When an isolated sheet of MoTe₂ is calculated with rev-vdW-DF2, the IP is 5.10 eV. When an isolated sheet of InSe (double layer, interlayer rotation 180°, Se–Se eclipsed across the interface) is calculated with DFT (PBEsol), the IP is 5.58 eV. When a sheet of Ga2SeS (two layers, parallel, S over Ga) is calculated with PBE+D3+SOC (remark: doubtful), the IP is 5.44 eV. When an isolated sheet of MoSSe (parallel-stacked bilayer, Se on top of S) is calculated with DFT (PBE) (remark: doubtful), the IP is 6.01 eV. When a sheet of Tl2O (two layers, turned 180°, Tl over a deeper Tl) is calculated with DFT (PBEsol), the IP is 4.86 eV. We ran HSE06 hybrid DFT on an isolated sheet of InTe and found that its IP is 5.88 eV. When an isolated sheet of PbI₂ (bilayer, one layer rotated by 180°, I over deeper-lying I) is calculated with SCAN, the IP is 6.60 eV. When a sheet of InGaS2 (two layers, parallel, S over S) is calculated with PBE+D3 (remark: doubtful), the IP is 6.40 eV. We ran r2SCAN+D3(BJ) on an isolated sheet of Sb₂SSeTe (parallel-stacked bilayer, Te on top of Sb) (remark: doubtful) and found that its IP is 5.93 eV. We ran DFT-LDA on a sheet of InS and found that its IP is 6.61 eV. When a sheet of MoS2 (two layers, turned 180°, S over S) is calculated with HSE06 hybrid DFT, the IP is 6.12 eV. We ran HSE06 hybrid DFT on an isolated sheet of WTe₂ (parallel-stacked bilayer, Te on top of W) (remark: doubtful: the step to a band edge, which was taken from another method's bands, may not hold here) and found that its IP is 5.04 eV. We ran HSE06 hybrid DFT on an isolated sheet of SnS₂ (parallel-stacked bilayer, S on top of Sn) and found that its IP is 7.33 eV. We ran PBE+rVV10L on an isolated sheet of InGaSSe (remark: doubtful) and found that its IP is 6.35 eV. When an isolated sheet of GaS (two stacked monolayers, same orientation, sulfur over hollow sites) is calculated with PBE+D3(BJ), the IP is 5.98 eV. We ran PBE+D3(BJ) on an isolated sheet of GaTe (parallel-stacked bilayer, Te on top of Te) and found that its IP is 5.04 eV.